Calculated properties

PBE gives the (112̄0) rhombohedral MnN₂V surface (space group R3̄m, no. 166) (5.8 Å thin film) (remark: doubtful) a maximum spin magnetic moment on a single atom of 2.888 μ_B.